formula & space group & method & result \\
\hline
monoclinic VOF & P2$_{1}$/c & r²SCAN+U & magnetic moment 0.00 μB/atom \\
trigonal ordered PbBr$_{0.5}$Cl$_{1.5}$ & P3m1 & r²SCAN shifted to the HSE06 gap + spin-orbit coupling & onset of direct absorption at 1 per μm 3.27 eV; calculated onset above band gap 0.22 eV; onset of direct absorption at 10 per μm 3.91 eV; direct absorption at 589 nm 0.00 per μm; efficiency of an ideal solar cell 0.5 μm thick by direct absorption 2.2 % \\
orthorhombic KH$_{2}$SCl & Pmma & r²SCAN+rVV10 & mean Bader basin volume (K) 21.8 Å³; mean Bader basin volume (H) 6.2 Å³; mean Bader basin volume (S) 34.2 Å³; mean Bader basin volume (Cl) 36.0 Å³ \\
trigonal SrNpHfO$_{6}$ & P$\bar{3}$1c & r²SCAN+U & quadrupole coupling size (Hf) 1110 MHz; highest NQR line (Hf) 238 MHz; field gradient Vzz (O) 2.39 ×10²¹ V/m²; field gradient's asymmetry (O) 0.42; quadrupole coupling size (O) 1.48 MHz; highest NQR line (O) 0.430 MHz \\
cubic SrCu$_{3}$Hf$_{4}$O$_{12}$ & Im$\bar{3}$ & r²SCAN+U & volume 11.7 Å³/atom \\
tetragonal Sr$_{2}$AuAl$_{7}$ & P4mm & r²SCAN & absorption of a small sphere in water (400 to 700 nm) 11 μm²/μm³; absorption of a small sphere in water (700 to 1350 nm) 4.8 μm²/μm³ \\
Co2Ni5Pd2 & C2/m & r²SCAN & site moments (Co) 2.10 μB; site moments (Pd) 0.28 μB \\
trigonal ZnMn$_{2}$O$_{8}$ & P$\bar{3}$ & r²SCAN+rVV10 & electron effective mass 2.00 m_e \\